First-principles data

According to r2SCAN+rVV10, a full inhibitor layer of butylphosphonic acid (bound by BuPO3H2 → PC4H10O3* + ½ H2) on clean Cu(111) surface (1.48 nm² slab cell, inhibitor loading 5.4 molecules/nm²) has an average O-Cu bond length to the surface of 2.08 Å, a mean net Bader charge of the largest adsorbed fragment per molecule of -0.68 e and a Δμ per cell vs. the uninhibited surface (positive for positive end outward) of 1.02 e Å.